Simulation summary

Q: What does HSE06 give for Fe on Hf's site in HfSiO4 (I41/amd) (charge -1, spin 5/2, about D2d symmetry, nucleus: O with 1 Si at 1.62 Å, 1 Fe at 2.07 Å and 1 Hf at 2.23 Å, 2.07 Å from the atom with the most spin, mean of 4 alike) (remark: the sign means little, as η is near 1)?
A: The quadrupole coupling eQVzz/h of ¹⁷O is 3.26 MHz and the field-gradient asymmetry η is 0.95.